At the BEEF-vdW level, CrCoPt₆ (space group P4mm) shows a density of states within about 0.4 eV of the Fermi level of 1.308 states/eV per atom and a largest spin moment on one atom of 2.849 μB. At the v2-sregTM level, V8Ga4BC3 (space group R3m) (-0.8% biaxial strain in the (0001) plane) shows a density of states within about 0.4 eV of the Fermi level of 0.505 states/eV per atom. At the GGA-PBEsol level, FeGaO4 (space group I41md) (+0.8% biaxial strain in the (001) plane) shows a density of states within about 0.4 eV of the Fermi level of 0.337 states/eV per atom, a largest spin moment on one atom of 2.009 μB, an energy relative to the unstrained cell of 1.316 meV/atom and a mean in-plane stress, positive in tension of 2.727 GPa. According to MGGAC, HfTaMn₂ (space group P4/mmm) has a density of states within about 0.4 eV of the Fermi level of 0.724 states/eV per atom, a spin polarisation near the Fermi level of -48.03 % and a largest spin moment on one atom of 0.415 μB.